First-principles data

Calculations on trigonal Ag2F9Fr3 (P-3m1, No. 164) with DFT (r2SCAN) yield an atomic volume of 20.2 Å³/atom.

Calculations on CsCuRhBr6 (C2) with r2SCAN+rVV10 yield an atomic volume of 33.2 Å³/atom.

Calculations on rhombohedral Ba3LaNb3O12 (R3m, No. 160) with DFT (r2SCAN) yield an atomic volume of 13.9 Å³/atom.

With r2SCAN+U, we obtain for monoclinic NaO5PPu (C2/c, No. 15) an atomic volume of 14.5 Å³/atom.

Calculations on Cu3Au13 (Amm2) with DFT (r2SCAN) yield an atomic volume of 16.5 Å³/atom.

Calculations on tetragonal LaPd2Si3 (I4/mmm, No. 139) with DFT (r2SCAN) yield an atomic volume of 18.4 Å³/atom.

Calculations on triclinic Cl6CrIn2Sn (P-1, No. 2) with r2SCAN+U+rVV10 yield an atomic volume of 27.5 Å³/atom.

With r2SCAN+rVV10, we obtain for tetragonal SeSr2Te (P4/mmm, No. 123) an atomic volume of 33.9 Å³/atom.